We ran EV93 on the (010) face of Sc2S2Te [#71] (12.6 Å film) and found that its theoretical band-gap energy is 1.32 eV.